{"compound": "SiS2", "space_group": "No. 9", "method": "HSE06@PBE", "calculated band gap [eV]": 3.79}
{"compound": "Mo2Ru2CoIrSi6", "space_group": "No. 42", "method": "HSE06", "calculated band gap [eV]": 0.00}
{"compound": "Ta3Zr3CN2", "space_group": "No. 156", "method": "HSE06", "calculated band gap [eV]": 0.00}
{"compound": "Na2CuPS4", "space_group": "I-4", "method": "DD-RSH-CAM", "calculated band gap [eV]": 4.31}
{"compound": "Hf2NbV5S12", "space_group": "No. 1", "system": "ε_biax = +3.6% in the (001) plane", "method": "DD-r2SCANH+SOC", "calculated band gap [eV]": 1.16}
{"compound": "CsRbAgCl7", "space_group": "No. 119", "method": "TM", "calculated band gap [eV]": 0.91}
{"compound": "CTe2", "space_group": "No. 205", "system": "pressurized to 3 GPa", "method": "HSE06+D3(BJ)", "calculated band gap [eV]": 0.79}
{"compound": "MoP4", "space_group": "No. 15", "method": "WC", "calculated band gap [eV]": 0.00}